Computed values

reaction Rh(Me-amd)* → Rh(CH3NC(CH3)NCH2)* + H* on Al/Rh-terminated RhAl(110), Me-amd: N,N'-dimethylacetamidinate / harmonic transition-state theory on optB88-vdW//rev-vdW-DF2 (remark: the same calculation in rev-vdW-DF2 missed its lab check on barriers; the barrier may be too low, as DFT didn't follow the whole path) / log10 of the forward rate constant in s⁻¹ (200 °C) 7.6 / log10 of the forward rate constant in s⁻¹ (300 °C) 8.7 / log10 of the forward rate constant in s⁻¹ (400 °C) 9.5 / log10 of the backward rate constant in s⁻¹ (300 °C, per site at unit coverages) 6.4
3-atom Al cluster on Ru(0001), with a full layer of H in fcc hollows, lowest flat-lying form / r2SCAN+rVV10 / shortest Al-Al distance within the cluster 2.58 Å / shortest distance to a surface H atom 1.99 Å / net Hirshfeld spin moment on the cluster 0.0 μB / adhesion energy against the free cluster frozen in this shape (positive if bound) 7.07 eV
In-Ga-Zn oxide (amorphous, 1:1:4 metal atomic ratio), O atom (bonded to 4 Zn; 2.73 Å from the defect) at an O vacancy holding one H (charge +1; as H on metal; the missing O was bonded to 4 Zn; nearest metals Zn at 1.9 Å, Zn at 2.1 Å, Zn at 2.4 Å, Zn at 2.8 Å and Zn at 2.9 Å) / LAK on r2SCAN geometries (remark: such values missed their lab check; a learned potential made the glass) / quadrupole coupling C_Q of ¹⁷O -3.29 MHz
Si(100)-(2×1), with one H on each dimer atom, then modified (added HF: 1.7 per nm²), recoil ejection of F from the surface, kick along the outward normal to the F atom, which has 1 F-Si bond to the surface and lies 0.13 Å below the highest atom, 1.18 nm² cell at 0 K / RPBE on r2SCAN geometries (remark: the same calculation in r2SCAN missed its lab check on differences between elements' cohesive energies) / frozen-atom removal energy (to take neutral F far away with every atom frozen) 5.98 eV
initially bare Cu(111), after adsorbing 1.5 H per nm², reaction H(g) → H(surface), 0.66 nm² cell / rev-vdW-DF2//r2SCAN+rVV10 (remark: r2SCAN+rVV10 missed its lab check) / mean reaction energy (from zero up to this coverage) -2.63 eV
interstitial H in amorphous InGaZnO4, mean over samples / HSE06 (relaxed in HSE06) (remark: a learned potential made the glass; not checked against measurements; the RPA puts such levels lower in energy; some of its traps are shallow in r2SCAN, and may ionise in a larger cell) / transition level below conduction band (+1/-1, between each charge's most stable site) -0.53 eV
polar orthorhombic (Pca21) Hf0.5Zr0.5O2 with Lu on 6.25% of the cation sites and Ta on 6.25% of the cation sites, stress-free, one quasi-random Hf14Zr14Lu2Ta2O64 cell, single domain, axis 1 the long one and 3 along the polarization as counted from fluorite / PBEsol (remark: not checked against measurements) / piezoelectric constant d33 -2.2 pm/V / piezoelectric constant d31 -2.8 pm/V / piezoelectric constant d32 -2.2 pm/V / piezoelectric constant d15 -2.8 pm/V / piezoelectric constant d24 8.7 pm/V / piezoelectric constant d33,f of a clamped film (along c) -3.83 pm/V
aqueous [RuO(H2O)5]²⁺, octahedral, triplet / ωB97M-V/SMD//B3LYP-D4 with 12 explicit outer waters / mean total intrinsic atomic orbital charge on the outer waters 0.77 e
the reaction CHNH* → CH* + NH* on Si/Ti-terminated C54-TiSi2(131) (axes a < b < c) / r2SCAN+rVV10//rev-vdW-DF2 (remark: the same calculation in rev-vdW-DF2 missed its lab check) / activation barrier from the adsorbed reactant 1.26 eV
α-cristobalite SiO2(101) with 2.4 OSiMe3 and 2.4 OH per nm², C atom (bonded to 2 H, C and Al; C-C 1.53 Å, C-Al 1.97 Å; one of 2 alike) of intact adsorbed AlEt3, coverage 0.61 per nm² / r2SCAN ΔSCF on r2SCAN+rVV10 geometries (remark: not checked against measurements; one of several forms of this termination) / core-level C 1s binding-energy shift (relative to C bonded to 2 H, C and Al in gaseous AlEt3) -1.84 eV / initial-state part of the C 1s shift (relative to C bonded to 2 H, C and Al in gaseous AlEt3) -0.99 eV / final-state (screening) part of the C 1s shift (relative to C bonded to 2 H, C and Al in gaseous AlEt3) -0.85 eV
gas-phase reaction Al(CH3CH(CH2)CH3)I2 → AlHI2 + CH3C(CH2)CH3 / RPBE//PBE0-D3(BJ) (remark: the same calculation in ωB97M-V missed its lab check) / reaction enthalpy at 298 K 77.4 kJ/mol
tetragonal (P42/nmc) Hf0.5Zr0.5O2 with Yb on 12.5% of the cation sites and compensating vacancies on 3.12% of the O sites, stress-free, one quasi-random Hf14Zr14Yb4O62 cell / r²SCAN (remark: the same calculation in r2SCAN+rVV10 missed its lab check) / energy relative to the polar Pca21 phase -6.1 meV per formula unit
In-Ga-Zn oxide (amorphous, 5:1:3 metal atomic ratio), In atom (bonded to 6 O at 2.09 to 2.26 Å), defect-free, quenched sample 1 / r²SCAN (remark: such values missed their lab check, which had only other elements; a learned potential made the glass) / quadrupole coupling C_Q of ¹¹⁵In 114 MHz / field-gradient asymmetry η 0.80
clean Mo(110), reaction OctSH → C8H17S* + H* (by S-H scission; OctSH = 1-octanethiol), 1.54 nm² cell, gas at 10 Pa / transition-state theory on optB88-vdW//r2SCAN+rVV10 (remark: r2SCAN+rVV10 missed its lab check on sticking probabilities; an upper limit; no saddle was found) / log10 of the reaction probability per collision (250 °C) 0.0
reaction Al(acac)I2* → Al(acac)I* + I* on Al-terminated θ-CuAl2(001), acac: acetylacetonate / harmonic transition-state theory on rev-vdW-DF2 (remark: this method missed its lab check on barriers) / log10 of the reaction probability per collision from the gas (300 °C) 0.0
step Ta(CH3)3Cl2* + H* → Ta(CH3)3Cl* + HCl* on Al3Ta(110) with Al termination / harmonic transition-state theory on optB88-vdW//rev-vdW-DF2 (remark: the same calculation in rev-vdW-DF2 missed its lab check on barriers; an adsorbed state has a lower form, perhaps behind a barrier; only an estimate, as no saddle converged) / log10 of the forward rate constant in s⁻¹ (200 °C, per site at unit coverages) 5.2 / log10 of the forward rate constant in s⁻¹ (300 °C, per site at unit coverages) 6.4 / log10 of the forward rate constant in s⁻¹ (400 °C, per site at unit coverages) 7.2
In-Ga-Zn oxide (amorphous, 10:1:1 metal atomic ratio), O atom (bonded to 4 In; 3.01 Å from the defect) at an O vacancy (charge +2; the missing O was bonded to 3 In; nearest metals In at 1.7 Å, In at 2.3 Å, In at 2.4 Å, In at 3.1 Å and In at 3.3 Å) / LAK on r2SCAN geometries (remark: such values missed their lab check; a learned potential made the glass; includes a lasting rearrangement of the glass; the sign means little, as η is near 1) / quadrupole coupling C_Q of ¹⁷O 2.53 MHz
wurtzite ZnO (space group P63mc), C_O, charge 0, spin 1, about C1 symmetry, nucleus: O with 4 Zn at 1.97 to 2.00 Å, 3.18 Å from the atom with the most spin, mean of 2 alike / DD-PBE0 on HSE06 geometries (remark: the sign means little, as η is near 1) / quadrupole coupling eQVzz/h of ¹⁷O 0.41 MHz
formation of RhH(NH2)Cl(CO) from RhCl(CO) and NH3 by gas-phase oxidative addition / transition-state theory with Eckart tunneling on PW6B95-D3(BJ)//ωB97X-D3(BJ) (remark: the same calculation in ωB97M-V missed its lab check on rates; needs a change of spin, so may be far slower; may be far slower at low pressure) / log10 of the rate constant in cm³ molecule⁻¹ s⁻¹ (100 °C, singlet path, high-pressure limit) -18.2 / log10 of the rate constant in cm³ molecule⁻¹ s⁻¹ (200 °C, singlet path, high-pressure limit) -17.1 / log10 of the rate constant in cm³ molecule⁻¹ s⁻¹ (300 °C, singlet path, high-pressure limit) -16.3 / log10 of the rate constant in cm³ molecule⁻¹ s⁻¹ (400 °C, singlet path, high-pressure limit) -15.7
anatase cell of 16 TiO2 units in which calcium replaces 1 of the titanium atoms and 1 oxygen atom is missing, lowest arrangement found, stress-free, space group P1, the ideal anatase cell's axes a ≤ b / PBEsol (remark: not checked against measurements; functionals give different space groups; includes local shifts around the defects) / mean polar displacement of Ti along a 0.001 Å / mean polar displacement of Ti along b 0.010 Å / mean polar displacement of Ti along c 0.004 Å
β-Si3N4(0001) with 6.0 OH and 6.0 NH per nm², carrying the product of O-H* + MoOF4 → O-MoOF3* + HF, reaction MoOF3* + H2 → MoHOF2* + HF, 1.50 nm² cell, gas at 10 Pa / transition-state theory on r2SCAN+rVV10 (remark: not checked against measurements; the precursor's own reaction is doubtful; the slab has a lower form) / log10 of the net rate per site in s⁻¹, ignoring competing reactions (150 °C) -16.5 / log10 of the net rate per site in s⁻¹, ignoring competing reactions (250 °C) -12.8 / log10 of the net rate per site in s⁻¹, ignoring competing reactions (350 °C) -10.4 / log10 of the net rate per site in s⁻¹, ignoring competing reactions (450 °C) -8.6
cubic CoSi2 (space group Fm-3m), vacancy-mediated migration of Cu, on Si's site, paired with a vacancy of Si, rich limits set by the pure elements or spontaneous vacancies, ignoring other compounds / optB86b-vdW on r2SCAN geometries (remark: the same calculation in r2SCAN missed its lab check; a structure wasn't relaxed in its final electronic state; diffusion in real samples may be far faster) / activation energy of diffusion with equilibrium vacancies (Co-rich) 2.78 eV / activation energy of diffusion with equilibrium vacancies (Si-rich) 3.45 eV
wurtzite GaN (space group P63mc), N_Ga, net spin 1 μB at charge -1 and 2 μB at charge -2 / HISS (remark: the spin is unsure; such values missed their lab check) / relaxation energy (charge -1, from the geometry of charge -2) 0.99 eV / Huang Rhys factor (charge -1, from the geometry of charge -2) 19 / effective phonon energy (charge -1, along the -1/-2 configuration coordinate) 50 meV / relaxation energy (charge -2, from the geometry of charge -1) 1.15 eV / Huang Rhys factor (charge -2, from the geometry of charge -1) 20 / effective phonon energy (charge -2, along the -1/-2 configuration coordinate) 56 meV
polar orthorhombic (Pca21) Hf0.5Zr0.5O2 with Sc on 6.25% of the cation sites and compensating vacancies on 1.56% of the O sites, clamped to the polar phase's (001) plane at +1% biaxial strain, in its own lowest orientation, one quasi-random Hf15Zr15Sc2O63 cell / HSE06 on r2SCAN+rVV10 geometries (remark: not checked against measurements) / highest filled level relative to the polar Pca21 film's (aligned at the anions) -0.01 eV / lowest empty level relative to the polar Pca21 film's (aligned at the anions) 0.02 eV